Q: What does DFT-r2SCAN give for GaRaLiF6 in P312?
A: The energy of formation is -3.40 eV per atom.

Task: estimate the r²SCAN+rVV10 result for BiLaSe3 in Cmcm.
Answer: energy of formation -1.37 eV per atom

Task: estimate the DFT-r2SCAN result for In2Au5Sr in Immm.
Answer: energy of formation -0.43 eV per atom

Q: What does DFT-r2SCAN give for GaIrMnCr in F-43m?
A: The energy of formation is -0.42 eV per atom.

Task: estimate the DFT-r2SCAN result for SrRu2Ga5 in Immm.
Answer: energy of formation -0.36 eV per atom

Task: estimate the DFT-r2SCAN result for A15 V3Pd in Pm-3n.
Answer: energy of formation -0.16 eV per atom

Task: estimate the DFT-r2SCAN result for Rh8Co in I4/mmm.
Answer: energy of formation 0.03 eV per atom

Q: What does DFT-r2SCAN give for Ag5Cu2La5 in C2/m?
A: The energy of formation is -0.22 eV per atom.

Task: estimate the DFT-r2SCAN result for TiLiNaN2 in C2/m.
Answer: energy of formation -1.05 eV per atom

Task: estimate the DFT-r2SCAN result for Co6Ti5Mg in Immm.
Answer: energy of formation -0.34 eV per atom

Q: What does DFT-r2SCAN give for Ca5Ba4 in I4/mmm?
A: The energy of formation is 0.04 eV per atom.

Q: What does DFT-r2SCAN give for RhEuF6 in Fm-3m?
A: The energy of formation is -2.83 eV per atom.

Task: estimate the r²SCAN+U result for UKRbCl6 in P-31c.
Answer: energy of formation -2.21 eV per atom

Q: What does r²SCAN+rVV10 give for Y6Si2SbSe3 in C2/m?
A: The energy of formation is -1.61 eV per atom.

Q: What does DFT-r2SCAN give for InZnPd4Sc2 in R-3m?
A: The energy of formation is -0.83 eV per atom.

Q: What does DFT-r2SCAN give for Zn3Sc2La3 in Immm?
A: The energy of formation is -0.23 eV per atom.